AgPt7 (R-3m), on the lattice of AgCu7 / GGA-PBEsol / density of states within about 0.2 eV of the Fermi energy 1.127 states/eV per atom
VAg3 (I4/mmm) / HSE06 hybrid DFT (remark: not the ground state) / density of states within about 0.2 eV of the Fermi energy 0.341 states/eV per atom / spin polarisation in the vicinity of the Fermi level 9.19 % / maximum atom-resolved spin moment 3.035 μ_B
SrPdCuAsSb (P4/nmm) / HSE06 hybrid DFT (remark: doubtful) / density of states within about 0.2 eV of the Fermi energy 0.324 states/eV per atom
NiO, two-dimensional structure, on the lattice of SnO / WC (remark: doubtful) / density of states within about 0.2 eV of the Fermi energy 0.692 states/eV per atom / spin polarisation in the vicinity of the Fermi level -38.59 % / maximum atom-resolved spin moment 0.859 μ_B
Cu3Li (Pm-3m) / GGA-PBEsol / density of states within about 0.2 eV of the Fermi energy 0.322 states/eV per atom / shear modulus (VRH average) 42.10 GPa / Hill-averaged Young's modulus 111.8 GPa / elastic constant C11 134.9 GPa / elastic constant C12 94.76 GPa / elastic constant C44 68.78 GPa
LaFeCN (P4/nmm) / r2SCAN meta-GGA / density of states within about 0.2 eV of the Fermi energy 0.381 states/eV per atom
Mg2Ni2Al (Immm) / GGA-PBEsol / density of states within about 0.2 eV of the Fermi energy 0.444 states/eV per atom
NbPtS2Te2 (P2/m) / rev-vdW-DF2 / density of states within about 0.2 eV of the Fermi energy 0.548 states/eV per atom
D0a TaNi3, -1% biaxial strain in the (001) plane / WC / density of states within about 0.2 eV of the Fermi energy 0.607 states/eV per atom
RhPdIn2 (P4/mmm), started as P4/mmm (form 2) / LDA (VWN) / density of states within about 0.2 eV of the Fermi energy 0.523 states/eV per atom / Fermi velocity averaged over the Fermi surface 4.957 10⁵ m/s
Cu3GaS6 (Cmmm) / GGA-PBEsol / density of states within about 0.2 eV of the Fermi energy 0.588 states/eV per atom
AgCuZn4 (C2/m), -4.5% biaxial strain in the (100) plane, other dimensions held / r2SCAN meta-GGA / density of states within about 0.2 eV of the Fermi energy 0.189 states/eV per atom / energy relative to the unstrained structure 49.35 meV/atom / mean in-plane stress σ∥ (positive = tensile) -14.06 GPa